DFT results

According to PBEsol, cubic CaMgGe in F-43m has a polycrystalline transverse sound velocity of 3.183 km s⁻¹ and an elastic Debye temperature θ_D of 357.6 K.
According to PBE, cubic Ca4SO3 in Pm-3m has a polycrystalline transverse sound velocity of 4.479 km s⁻¹ and an elastic Debye temperature θ_D of 575.6 K.